When hexagonal FeInO3 (at T = 300 K) is calculated with r2SCAN+U, the median free path of the heat carriers is 75 nm, the median velocity of the phonons responsible for heat conduction is 3.4 km s⁻¹ and the median lifetime of the phonons responsible for heat conduction is 17 ps.
We ran r2SCAN+rVV10 on RbNdTe4 (P4/nbm, #125) and found that its F_vib(50 K) is 15 meV atom⁻¹, its F_vib(100 K) is 7 meV atom⁻¹, its F_vib(200 K) is -26 meV atom⁻¹, its F_vib(298 K) is -70 meV atom⁻¹, its F_vib(600 K) is -250 meV atom⁻¹ and its F_vib(1000 K) is -549 meV atom⁻¹.
When tetragonal CsAuCl3 perovskite is calculated with r2SCAN and r2SCAN+rVV10, the high-frequency relative permittivity is 9.74, the ε_ionic is 3.85, the refraction index is 3.12, the birefringence Δn is 1.702, the R (below E_g) is 0.265 and the high-frequency polarizability α_∞ is 25.9 Å³ per formula unit.
When AgPtIrO6 (P-31c) (at 300 K) is calculated with r²SCAN, the ω at 50% κ_ph accumulation is 60 cm^-1 and the ω at 90% κ_ph accumulation is 141 cm^-1.
We ran r²SCAN on spinel CdRh2O4 (at T = 600 K) and found that its κ_L is 11 W m⁻¹ K⁻¹, its lattice thermal conductivity κ_pure of isotopically pure material is 12 W m⁻¹ K⁻¹, its κ_L at 100 nm grain size is 7.3 W m⁻¹ K⁻¹, its phonon thermal diffusivity is 3.6 mm²/s, its C_V is 3.15 MJ/(m³ K) and its heat-capacity-weighted anharmonic linewidth (% of frequency) is 1.2.
We ran r²SCAN on TiSnGeO6 (P-31c, #163) and found that its frequency of the strongest IR mode is 317 cm^-1, its intensity of the strongest IR band is 3687 km/mol, its total intensity of the IR-active modes is 10459 km/mol and its highest polar LO phonon frequency is 767 cm^-1.
We ran r2SCAN with spin–orbit coupling on electron carriers in Sr4GaTaO8 (Cmmm, #65) and found that its Seebeck coefficient S at T = 600 K and doping concentration 1e+18 cm⁻³ is -662 uV/K, its Seebeck coefficient S at T = 600 K and doping concentration 1e+19 cm⁻³ is -464 uV/K, its Seebeck coefficient S at T = 600 K and doping concentration 1e+20 cm⁻³ is -273 uV/K and its Seebeck coefficient S at T = 600 K and doping concentration 1e+21 cm⁻³ is -122 uV/K.
We ran r2SCAN with spin–orbit coupling on Bi2Te2Se (P21/m, #11) (remark: The undoped crystal's own electrons and holes change the coefficient by 10 μV/K or more up to 10¹⁹ per cm³ at 300 K, up to 10²⁰ at 600 K and up to 10²¹ at 900 K, and the second set's often at heavier doping and lower temperature too. Those values, of which some even have their sign reversed, hang on the gap, and on giving electrons and holes the same relaxation time. r2SCAN usually makes a gap too narrow. HSE06 gives these bands a gap of 0.17 eV) and found that its electrical conductivity per relaxation time σ/τ of the undoped material in its most conductive direction at 300 K is 1.1 ×10¹⁸ per Ω m s, its electrical conductivity per relaxation time σ/τ of the undoped material in its most conductive direction at 600 K is 8.4 ×10¹⁸ per Ω m s, its electrical conductivity per relaxation time σ/τ of the undoped material in its most conductive direction at 900 K is 23 ×10¹⁸ per Ω m s, its relaxation-time-normalized conductivity at 300 K (undoped, second-highest principal value) is 0.46 ×10¹⁸ per Ω m s, its relaxation-time-normalized conductivity at 600 K (undoped, second-highest principal value) is 2.5 ×10¹⁸ per Ω m s and its relaxation-time-normalized conductivity at 900 K (undoped, second-highest principal value) is 5.3 ×10¹⁸ per Ω m s.
We ran r²SCAN on MnSc2Se4 (C2/m, #12) (at T = 300 K) and found that its median free path of the heat carriers is 14 nm, its median velocity of the phonons responsible for heat conduction is 2.3 km s⁻¹ and its median lifetime of the phonons responsible for heat conduction is 6.1 ps.
We ran HSE06 with spin–orbit coupling on p-type carriers in Mg2HfZrN4 (P2/m, #10) and found that its Seebeck coefficient S at T = 900 K and doping concentration 1e+18 cm⁻³ is 754 uV/K, its Seebeck coefficient S at T = 900 K and doping concentration 1e+19 cm⁻³ is 556 uV/K, its Seebeck coefficient S at T = 900 K and doping concentration 1e+20 cm⁻³ is 359 uV/K and its Seebeck coefficient S at T = 900 K and doping concentration 1e+21 cm⁻³ is 174 uV/K.
When Sr3CdPtO6 (R-3c, #167) (at T = 300 K) is calculated with r²SCAN, the ω at 50% κ_ph accumulation is 62 cm^-1 and the ω at 90% κ_ph accumulation is 165 cm^-1.
When AlV3O9 (C2/c, #15) is calculated with HSE06, the high-frequency relative permittivity is 3.49, the refraction index is 1.87, the birefringence Δn is 0.038, the R (below E_g) is 0.092 and the high-frequency polarizability α_∞ is 20.5 Å³ per formula unit.